Calculated properties

Q: What does DFT (PBEsol) give for intermetallic Fe3Ga in Fm-3m, #225 (on the lattice of Fe3Si)?
A: The net magnetic moment μ is 1.39 Bohr magnetons per atom.

Task: estimate the DFT (r2SCAN) result for intermetallic Ti3Ta2Co4Cu in P4mm, #99 (on the lattice of Ti3Ta2Ru4Cu).
Answer: net magnetic moment μ 0.46 Bohr magnetons per atom

Task: estimate the DFT-LDA result for VAsCl in Amm2 (-2.4% uniaxial strain along [001]).
Answer: net magnetic moment μ 0.00 Bohr magnetons per atom

Task: estimate the DFT (PBE) result for cobalt germanide (Co3Ge2) in P-6m2, #187 (+1.5% uniaxial strain along [0001]).
Answer: net magnetic moment μ 0.40 Bohr magnetons per atom